First-principles data

Q: What does PET-OMAD-S+D3(BJ) (machine-learned potential) give for monoclinic SnGaAlCd$_{3}$O$_{8}$ (space group #8) ((010) in-plane biaxial strain of +1%)?
A: The volume per atom is 12.4 Å³ per atom.

Q: What does PET-OMat-S (machine-learned potential) give for hexagonal ordered Ta$_{0.5}$Nb$_{0.5}$C (space group #174)?
A: The volume per atom is 12.3 Å³ per atom.

Q: What does DFT (PBE) give for ScInAl2N4 (space group Pm)?
A: The volume per atom is 12.7 Å³ per atom.

Task: estimate the PET-OMAD-S (machine-learned potential) result for NbP (space group P63/mmc).
Answer: volume per atom 15.6 Å³ per atom